Calculated properties

amorphous indium-gallium oxide (3:1 In:Ga), O atom (bonded to 3 In and 1 Ga; 3.23 Å from the defect) at an O vacancy holding one H (charge +1; as H on metal; the missing O was bonded to 4 In; nearest metals In at 2.2 Å, In at 2.3 Å, In at 2.3 Å, In at 2.4 Å and In at 3.6 Å) by HSE06 on r2SCAN geometries (remark: such values missed their lab check; a learned potential made the glass) → C_Q(¹⁷O) -1.95 MHz
Ga2O3 in the amorphous state, O atom (bonded to 3 Ga; 3.92 Å from the defect) at an O vacancy holding one H (charge -1; as H on metal; the missing O was bonded to 3 Ga; nearest metals Ga at 1.4 Å, Ga at 1.5 Å, Ga at 2.6 Å, Ga at 2.8 Å and Ga at 3.4 Å) by HSE06 on r2SCAN geometries (remark: such values missed their lab check; a learned potential made the glass; the structure isn't a minimum in HSE06; metals trap two of the electrons) → C_Q(¹⁷O) -4.66 MHz
amorphous multicomponent oxide with In, Ga and Zn cations in a mole ratio of 1:4:1, O atom (bonded to 3 In and 1 Ga; 2.94 Å from the defect) at interstitial H (charge -1; as a hydroxyl; nearest metals Ga at 2.5 Å, Zn at 2.7 Å, In at 2.7 Å, Ga at 3.0 Å and In at 3.0 Å) by HSE06 on r2SCAN geometries (remark: such values missed their lab check; a learned potential made the glass; it may ionize in a larger cell; metals trap two of the electrons, and in HSE06 such forms are almost never as stable as charge +1; includes a lasting rearrangement of the glass) → C_Q(¹⁷O) -2.43 MHz
amorphous multicomponent oxide with In, Ga and Zn cations in a mole ratio of 5:1:6, O atom (bonded to 1 In and 3 Zn; 2.68 Å from the defect) at interstitial H (charge +1; as a hydroxyl; nearest metals In at 2.6 Å, In at 2.6 Å, Zn at 2.7 Å, Zn at 2.7 Å and In at 3.0 Å) by HSE06 on r2SCAN geometries (remark: such values missed their lab check; a learned potential made the glass) → C_Q(¹⁷O) -2.31 MHz
amorphous Ga-Zn oxide (Ga:Zn = 1:1), O atom (bonded to 2 Ga and 1 Zn; 3.51 Å from the defect) at interstitial H (charge -1; as H on metal; nearest metals Ga at 1.5 Å, Zn at 2.1 Å, Ga at 2.7 Å, Zn at 2.9 Å and Ga at 3.1 Å) by LAK on r2SCAN geometries (remark: such values missed their lab check; a learned potential made the glass; usually not the lowest form at this charge; includes a lasting rearrangement of the glass) → C_Q(¹⁷O) -3.37 MHz
amorphous indium-gallium oxide (1:2 In:Ga), O atom (bonded to 2 In and 1 Ga; 3.37 Å from the defect) at interstitial H (charge -1; as a hydroxyl; nearest metals Ga at 2.4 Å, Ga at 2.5 Å, Ga at 2.6 Å, Ga at 2.6 Å and In at 2.8 Å) by LAK on r2SCAN geometries (remark: such values missed their lab check; a learned potential made the glass; metals trap two of the electrons, and in HSE06 such forms are almost never as stable as charge +1; includes a lasting rearrangement of the glass) → C_Q(¹⁷O) 3.45 MHz
amorphous In-Ga-Zn oxide (In:Ga:Zn = 5:1:3), O atom (bonded to 1 Ga and 2 Zn; to 1 In, 1 Ga and 1 Zn without the defect; 2.97 Å from the defect) at interstitial H (charge -1; as a hydroxyl; nearest metals Ga at 2.3 Å, Zn at 2.4 Å, In at 2.7 Å, Zn at 2.8 Å and In at 2.9 Å) by DFT-r2SCAN (remark: such values missed their lab check; a learned potential made the glass; it may ionize in a larger cell; metals trap two of the electrons, and in HSE06 such forms are almost never as stable as charge +1; includes a lasting rearrangement of the glass) → C_Q(¹⁷O) 4.35 MHz, quadrupolar asymmetry parameter ηQ 0.44
InGaZnO4 in the amorphous state, O atom (bonded to 1 In, 2 Ga and 1 Zn; 3.20 Å from the defect) at an O vacancy holding one H (charge -1; as H on metal; the missing O was bonded to 1 In, 1 Ga and 1 Zn; nearest metals Ga at 1.7 Å, Zn at 1.7 Å, In at 2.4 Å, Ga at 2.6 Å and In at 2.9 Å) by DFT-r2SCAN (remark: such values missed their lab check; a learned potential made the glass; it may ionize in a larger cell; metals trap two of the electrons, and in HSE06 such forms are almost never as stable as charge +1) → C_Q(¹⁷O) 3.37 MHz, quadrupolar asymmetry parameter ηQ 0.53
amorphous multicomponent oxide with In, Ga and Zn cations in a mole ratio of 1:3:6, O atom (bonded to 2 Ga and 1 Zn; 3.48 Å from the defect) at an O vacancy holding one H (charge +1; as H on metal; the missing O was bonded to 1 Ga and 3 Zn; nearest metals Zn at 1.7 Å, Zn at 2.1 Å, Ga at 2.7 Å, Zn at 2.7 Å and Ga at 3.5 Å) by DFT-r2SCAN (remark: such values missed their lab check; a learned potential made the glass; the sign means little, as η is near 1) → C_Q(¹⁷O) 4.46 MHz, quadrupolar asymmetry parameter ηQ 0.98
amorphous multicomponent oxide with In, Ga and Zn cations in a mole ratio of 4:1:1, O atom (bonded to 2 In and 1 Ga; 3.52 Å from the defect) at an O vacancy holding two H (charge 0; as two H on metals; the missing O was bonded to 3 In; nearest metals In at 2.1 Å, In at 2.2 Å, In at 2.2 Å, In at 3.0 Å and In at 3.4 Å) by DFT-r2SCAN (remark: such values missed their lab check; a learned potential made the glass) → C_Q(¹⁷O) 4.10 MHz, quadrupolar asymmetry parameter ηQ 0.56
amorphous indium-gallium oxide (2:1 In:Ga), O atom (bonded to 3 In and 1 Ga; 3.73 Å from the defect) at an O vacancy holding one H (charge +1; as H on metal; the missing O was bonded to 2 In and 1 Ga; nearest metals Ga at 1.9 Å, In at 2.1 Å, In at 2.4 Å, Ga at 3.0 Å and In at 3.1 Å) by LAK on r2SCAN geometries (remark: such values missed their lab check; a learned potential made the glass) → C_Q(¹⁷O) 1.82 MHz
amorphous multicomponent oxide with In, Ga and Zn cations in a mole ratio of 3:1:2, O atom (bonded to 3 In and 1 Ga; to 2 In and 1 Ga without the defect; 2.49 Å from the defect) at an O vacancy holding one H (charge -1; as H on metal; the missing O was bonded to 3 In and 1 Ga; nearest metals In at 2.0 Å, Ga at 2.1 Å, In at 2.2 Å, In at 2.2 Å and Zn at 3.3 Å) by HSE06 on r2SCAN geometries (remark: such values missed their lab check; a learned potential made the glass; it may ionize in a larger cell; metals trap two of the electrons, and in HSE06 such forms are almost never as stable as charge +1; the sign means little, as η is near 1) → C_Q(¹⁷O) -2.60 MHz
amorphous In-Ga-Zn oxide (In:Ga:Zn = 1:1:2), O atom (bonded to 1 In and 3 Zn; 3.32 Å from the defect) at an O vacancy with one H 4.8 Å away (charge -1; as H on metal; the missing O was bonded to 1 In and 2 Zn; the metals nearest to the vacant site are In at 1.4 Å, Zn at 2.0 Å, Zn at 2.5 Å, Zn at 3.1 Å and Zn at 3.3 Å) by HSE06 on r2SCAN geometries (remark: such values missed their lab check; a learned potential made the glass; metals trap two of the electrons, and in HSE06 such forms are almost never as stable as charge +1; the sign means little, as η is near 1) → C_Q(¹⁷O) -2.52 MHz
amorphous gallium-zinc oxide (2:1 Ga:Zn), O atom (bonded to 3 Ga at 1.85 to 1.95 Å), non-defective cell, melt-quench realization 7 by r2SCAN with semicore states (remark: such values missed their lab check; a learned potential made the glass) → C_Q(¹⁷O) 5.37 MHz
amorphous multicomponent oxide with In, Ga and Zn cations in a mole ratio of 2:3:1, O atom (bonded to 1 In and 2 Ga; 2.33 Å from the defect) at interstitial H (charge -1; as a hydroxyl; nearest metals Zn at 2.3 Å, Ga at 2.5 Å, In at 2.7 Å, In at 3.0 Å and Ga at 3.1 Å) by HSE06 on r2SCAN geometries (remark: such values missed their lab check; a learned potential made the glass; it may ionize in a larger cell; metals trap two of the electrons, and in HSE06 such forms are almost never as stable as charge +1; includes a lasting rearrangement of the glass) → C_Q(¹⁷O) 5.57 MHz
amorphous multicomponent oxide with In, Ga and Zn cations in a mole ratio of 1:2:1, O atom (bonded to 1 In and 2 Ga; 3.21 Å from the defect) at interstitial H (charge +1; as a hydroxyl; nearest metals Ga at 2.3 Å, Ga at 2.6 Å, In at 2.7 Å, Ga at 2.8 Å and In at 3.0 Å) by HSE06 on r2SCAN geometries (remark: such values missed their lab check; a learned potential made the glass) → C_Q(¹⁷O) 4.22 MHz
amorphous gallium-zinc oxide (1:2 Ga:Zn), O atom (bonded to 2 Ga and 1 Zn at 1.82 to 2.00 Å), non-defective cell, melt-quench realization 3 by r2SCAN with semicore states (remark: such values missed their lab check; a learned potential made the glass) → C_Q(¹⁷O) 5.78 MHz
amorphous In-Zn oxide (In:Zn = 2:1), O atom (bonded to 2 In and 2 Zn; to 3 In and 2 Zn without the defect; 3.00 Å from the defect) at an O vacancy holding one H (charge -1; as H on metal; the missing O was bonded to 3 In; nearest metals In at 1.7 Å, In at 2.3 Å, In at 2.5 Å, In at 3.0 Å and In at 3.0 Å) by DFT-r2SCAN (remark: such values missed their lab check; a learned potential made the glass; the structure isn't a minimum in HSE06; it may ionize in a larger cell; metals trap two of the electrons, and in HSE06 such forms are almost never as stable as charge +1) → C_Q(¹⁷O) 4.39 MHz, quadrupolar asymmetry parameter ηQ 0.51
amorphous indium-zinc oxide (1:2 In:Zn), O atom (bonded to 2 In and 2 Zn; to 2 In and 1 Zn without the defect; 3.19 Å from the defect) at an O vacancy (charge +2; the missing O was bonded to 2 In and 2 Zn; nearest metals Zn at 2.2 Å, In at 2.5 Å, In at 2.6 Å, Zn at 2.7 Å and Zn at 3.1 Å) by HSE06 on r2SCAN geometries (remark: such values missed their lab check; a learned potential made the glass; the sign means little, as η is near 1) → C_Q(¹⁷O) 2.84 MHz
amorphous indium-zinc oxide (5:1 In:Zn), O atom (bonded to 3 In; 3.42 Å from the defect) at interstitial H (charge -1; as a hydroxyl; nearest metals Zn at 2.5 Å, Zn at 2.6 Å, In at 2.7 Å, In at 2.7 Å and In at 2.8 Å) by LAK on r2SCAN geometries (remark: such values missed their lab check; a learned potential made the glass; it may ionize in a larger cell; metals trap two of the electrons, and in HSE06 such forms are almost never as stable as charge +1) → C_Q(¹⁷O) 3.84 MHz
amorphous multicomponent oxide with In, Ga and Zn cations in a mole ratio of 2:1:2, O atom (bonded to 1 In, 1 Ga and 1 Zn; 3.19 Å from the defect) at two interstitial H from a split H2 (charge 0; as one H on metal and a hydroxyl; the metals nearest to either H are In at 1.9 Å, Zn at 2.4 Å, Zn at 2.4 Å, Zn at 2.5 Å and Zn at 2.5 Å) by DFT-r2SCAN (remark: such values missed their lab check; a learned potential made the glass) → C_Q(¹⁷O) 5.14 MHz, quadrupolar asymmetry parameter ηQ 0.37
amorphous multicomponent oxide with In, Ga and Zn cations in a mole ratio of 1:3:2, O atom (bonded to 1 In and 2 Ga; to 1 In, 1 Ga and 2 Zn without the defect; 1.59 Å from the defect) at an O vacancy (charge +2; the missing O was bonded to 3 Ga; nearest metals Ga at 1.9 Å, Ga at 2.1 Å, Ga at 2.4 Å, Ga at 3.3 Å and Ga at 3.3 Å) by HSE06 on r2SCAN geometries (remark: such values missed their lab check; a learned potential made the glass; includes a lasting rearrangement of the glass) → C_Q(¹⁷O) 6.16 MHz
amorphous In-Ga-Zn oxide (In:Ga:Zn = 3:1:1), O atom (bonded to 4 In; 2.86 Å from the defect) at interstitial H (charge +1; as a hydroxyl; nearest metals In at 2.3 Å, In at 2.6 Å, In at 2.7 Å, In at 2.9 Å and In at 3.3 Å) by HSE06 on r2SCAN geometries (remark: such values missed their lab check; a learned potential made the glass; includes a lasting rearrangement of the glass; the sign means little, as η is near 1) → C_Q(¹⁷O) 2.26 MHz
amorphous gallium-zinc oxide (5:1 Ga:Zn), O atom (bonded to 3 Ga; 2.77 Å from the defect) at interstitial H (charge -1; as H on metal; nearest metals Ga at 1.6 Å, Zn at 1.9 Å, Ga at 3.0 Å, Ga at 3.2 Å and Ga at 3.2 Å) by HSE06 on r2SCAN geometries (remark: such values missed their lab check; a learned potential made the glass; usually not the lowest form at this charge) → C_Q(¹⁷O) 4.62 MHz